Simulation summary

[r2SCAN] rhombohedral InAl3P2Sb2 in R3m, ε_biax = +1.5% in the (0001) plane (remark: without LO-TO splitting): maximum zone-center phonon frequency (no LO-TO splitting) = 430 1/cm
[PBEsol] Ni2AuSi in P4/mmm: min. optical phonon freq. at Γ (imag. as negative) = 33.03 1/cm
[PBEsol] trigonal Si3Ge2Sn in P3m1, uniaxial strain ∥ [0001]: -0.8%: theoretical band-gap energy = 0.00 eV
[PET-MAD-S 1.6 (machine-learned potential)] rhombohedral Cs3TlF4 in R3m, ε_biax = +1% in the (0001) plane: volume per atom = 26.5 Å3/atom
[HSE06] Hf2Nb5VS12 in P1: ω_max(Γ) of the simulation cell = 433.2 1/cm, formation energy referenced to the R-3 phases of HfNb3S6 and HfV3S6 = 2.223 meV per atom
[r2SCAN+SOC] Au in Im-3m: electronic density of states near the Fermi level (within about 0.2 eV) = 0.281 states/eV per atom, average electron speed at the Fermi level = 14.06 10⁵ m/s
[r2SCAN] orthorhombic Zr2MgAl in Cmmm: intrinsic resistivity at 300 K = 29.0 μΩ cm
[MACE-MPA-0 (machine-learned potential)] rhombohedral Pb2HfSnO6 in R3 (remark: doubtful: it relaxed to a cell whose proportions differ from the given one's by over 8%): Voigt–Reuss–Hill shear modulus = 12.99 GPa, Young's modulus (Voigt–Reuss–Hill average) = 34.28 GPa, C11 = 122.2 GPa, C12 = 43.51 GPa, C13 = 10.89 GPa, C33 = 20.45 GPa